Computed values

Na2SrV2O7 in R32 was studied in r2SCAN+SOC, where its valence-band spin splitting equals 0.00 meV, its SOC-induced conduction-band spin splitting equals 13 meV and its spin-splitting parameter α of the conduction band equals 0.23 eV Å.
Within r2SCAN+SOC, B$_{10}$Ba$_4$ClF$_2$NaO$_{18}$ in P2$_1$/c is found to have a valence-band spin splitting of 0.00 meV, a valence-band spin-splitting constant of 0.00 eV Å, a SOC-induced conduction-band spin splitting of 0.00 meV and a spin-splitting parameter α of the conduction band of 0.00 eV Å.
Within r2SCAN+SOC, Cl$_7$Nb$_3$ in Cmce is found to have a valence-band spin splitting of 0.00 meV, a valence-band spin-splitting constant of 0.00 eV Å, a SOC-induced conduction-band spin splitting of 0.00 meV and a spin-splitting parameter α of the conduction band of 0.00 eV Å.
Within r2SCAN+SOC, GaInS$_3$ in P6$_1$ is found to have a valence-band spin splitting of 12 meV and a SOC-induced conduction-band spin splitting of 0.00 meV.
antimony(III) oxide fluoride (SbOF) in P2$_1$/m was studied in r2SCAN+SOC, where its valence-band spin splitting equals 0.00 meV, its valence-band spin-splitting constant equals 0.00 eV Å, its SOC-induced conduction-band spin splitting equals 0.00 meV and its spin-splitting parameter α of the conduction band equals 0.00 eV Å.
Within r2SCAN+SOC, CaLa$_2$O$_6$Zr in R3 is found to have a valence-band spin splitting of 19 meV, a SOC-induced conduction-band spin splitting of 23 meV and a spin-splitting parameter α of the conduction band of 0.10 eV Å.
Within r2SCAN+SOC, sodium tetrachloroiodate (NaICl$_4$) in C2/c is found to have a valence-band spin splitting of 0.00 meV, a valence-band spin-splitting constant of 0.00 eV Å, a SOC-induced conduction-band spin splitting of 0.00 meV and a spin-splitting parameter α of the conduction band of 0.00 eV Å.
Within r2SCAN+SOC, K3TaPo3Se in R3m is found to have a valence-band spin splitting of 1 meV, a valence-band spin-splitting constant of 0.06 eV Å and a SOC-induced conduction-band spin splitting of 0.00 meV.
Within r2SCAN+SOC, As$_2$BaS$_4$ in Cc is found to have a valence-band spin splitting of 0.00 meV, a valence-band spin-splitting constant of 0.07 eV Å, a SOC-induced conduction-band spin splitting of 3 meV and a spin-splitting parameter α of the conduction band of 0.11 eV Å.
C$_{15}$H$_{13}$FN$_2$O$_3$ in P$\bar{1}$ was studied in r2SCAN+SOC, where its valence-band spin splitting equals 0.00 meV, its valence-band spin-splitting constant equals 0.00 eV Å, its SOC-induced conduction-band spin splitting equals 0.00 meV and its spin-splitting parameter α of the conduction band equals 0.00 eV Å.
Within r2SCAN+SOC, C$_7$H$_4$O$_2$ClF in P$\bar{1}$ is found to have a valence-band spin splitting of 0.00 meV, a valence-band spin-splitting constant of 0.00 eV Å, a SOC-induced conduction-band spin splitting of 0.00 meV and a spin-splitting parameter α of the conduction band of 0.00 eV Å.
C$_{10}$H$_{10}$Br$_2$N$_6$O$_2$Zn in P2$_1$/m was studied in r2SCAN+SOC, where its valence-band spin splitting equals 0.00 meV, its valence-band spin-splitting constant equals 0.00 eV Å, its SOC-induced conduction-band spin splitting equals 0.00 meV and its spin-splitting parameter α of the conduction band equals 0.00 eV Å.
Within r2SCAN+SOC, C$_{20}$H$_{18}$N$_4$ in P$\bar{1}$ is found to have a valence-band spin splitting of 0.00 meV, a valence-band spin-splitting constant of 0.00 eV Å, a SOC-induced conduction-band spin splitting of 0.00 meV and a spin-splitting parameter α of the conduction band of 0.00 eV Å.
C$_4$H$_6$F$_4$Li$_2$N$_2$O$_{11}$S$_4$ in P$\bar{1}$ was studied in r2SCAN+SOC, where its valence-band spin splitting equals 0.00 meV, its valence-band spin-splitting constant equals 0.00 eV Å, its SOC-induced conduction-band spin splitting equals 0.00 meV and its spin-splitting parameter α of the conduction band equals 0.00 eV Å.
Within r2SCAN+SOC, Ag$_2$PS$_4$Sb in Cm is found to have a valence-band spin splitting of 12 meV and a SOC-induced conduction-band spin splitting of 8 meV.
CaLa$_2$O$_6$Pt in P2$_1$/c was studied in r2SCAN+SOC, where its valence-band spin splitting equals 0.00 meV, its valence-band spin-splitting constant equals 0.00 eV Å, its SOC-induced conduction-band spin splitting equals 0.00 meV and its spin-splitting parameter α of the conduction band equals 0.00 eV Å.
Within r2SCAN+SOC, B$_2$Mg$_3$O$_8$Pd in C2/m is found to have a valence-band spin splitting of 0.00 meV, a valence-band spin-splitting constant of 0.00 eV Å, a SOC-induced conduction-band spin splitting of 0.00 meV and a spin-splitting parameter α of the conduction band of 0.00 eV Å.
wendwilsonite (Ca$_2$Mg(AsO$_4$)$_2$·2H$_2$O) was studied in r2SCAN+SOC, where its valence-band spin splitting equals 0.00 meV, its valence-band spin-splitting constant equals 0.00 eV Å, its SOC-induced conduction-band spin splitting equals 0.00 meV and its spin-splitting parameter α of the conduction band equals 0.00 eV Å.
RaBe(PO4)F in Cc was studied in r2SCAN+SOC, where its valence-band spin splitting equals 53 meV, its valence-band spin-splitting constant equals 0.31 eV Å, its SOC-induced conduction-band spin splitting equals 1 meV and its spin-splitting parameter α of the conduction band equals 0.09 eV Å.
Within r2SCAN+SOC, C$_{22}$H$_{40}$N$_4$ in P$\bar{1}$ is found to have a valence-band spin splitting of 0.00 meV, a valence-band spin-splitting constant of 0.00 eV Å, a SOC-induced conduction-band spin splitting of 0.00 meV and a spin-splitting parameter α of the conduction band of 0.00 eV Å.
Within r2SCAN+SOC, Au$_2$NaRb$_3$Sb$_2$ in Pm is found to have a valence-band spin splitting of 5 meV, a valence-band spin-splitting constant of 0.11 eV Å, a SOC-induced conduction-band spin splitting of 23 meV and a spin-splitting parameter α of the conduction band of 0.58 eV Å.
C$_{16}$H$_{14}$OS in Pc was studied in r2SCAN+SOC, where its valence-band spin splitting equals 1 meV and its SOC-induced conduction-band spin splitting equals 1 meV.
Within r2SCAN+SOC, MgNa$_2$O$_4$Si in Pc is found to have a valence-band spin splitting of 0.00 meV and a SOC-induced conduction-band spin splitting of 0.00 meV.
CsUO2(NO3)3 in R-3c was studied in r2SCAN+SOC, where its valence-band spin splitting equals 0.00 meV, its valence-band spin-splitting constant equals 0.00 eV Å, its SOC-induced conduction-band spin splitting equals 0.00 meV and its spin-splitting parameter α of the conduction band equals 0.00 eV Å.
Ca$_3$MoN$_4$ in Pmn2$_1$ was studied in r2SCAN+SOC, where its valence-band spin splitting equals 4 meV and its SOC-induced conduction-band spin splitting equals 0.00 meV.
ClNbSe in R3m was studied in r2SCAN+SOC, where its valence-band spin splitting equals 12 meV, its valence-band spin-splitting constant equals 0.19 eV Å and its SOC-induced conduction-band spin splitting equals 48 meV.
Within r2SCAN+SOC, CdO$_3$Zn$_2$ in Cc is found to have a valence-band spin splitting of 1 meV, a valence-band spin-splitting constant of 0.09 eV Å and a SOC-induced conduction-band spin splitting of 0.00 meV.
Within r2SCAN+SOC, ordered Ba$_{0.8}$Sr$_{0.2}$Br$_2$ in I4/m is found to have a valence-band spin splitting of 0.00 meV, a valence-band spin-splitting constant of 0.00 eV Å, a SOC-induced conduction-band spin splitting of 0.00 meV and a spin-splitting parameter α of the conduction band of 0.00 eV Å.
Within r2SCAN+SOC, Na2AgYF6 in P21/c is found to have a valence-band spin splitting of 0.00 meV, a valence-band spin-splitting constant of 0.00 eV Å, a SOC-induced conduction-band spin splitting of 0.00 meV and a spin-splitting parameter α of the conduction band of 0.00 eV Å.
NaLiCO3 in P1 was studied in r2SCAN+SOC, where its valence-band spin splitting equals 0.00 meV and its SOC-induced conduction-band spin splitting equals 0.00 meV.
C8H6N2O3 in P21/c was studied in r2SCAN+SOC, where its valence-band spin splitting equals 0.00 meV, its valence-band spin-splitting constant equals 0.00 eV Å, its SOC-induced conduction-band spin splitting equals 0.00 meV and its spin-splitting parameter α of the conduction band equals 0.00 eV Å.
F$_6$K$_3$Na$_2$Tl in C2/m was studied in r2SCAN+SOC, where its valence-band spin splitting equals 0.00 meV, its valence-band spin-splitting constant equals 0.00 eV Å, its SOC-induced conduction-band spin splitting equals 0.00 meV and its spin-splitting parameter α of the conduction band equals 0.00 eV Å.